Simulation summary

When MnCo$_2$Zn in R-3m is calculated with MACE-MPA-0 (machine-learned potential) (remark: not the ground state), the bulk elastic modulus is 159 GPa.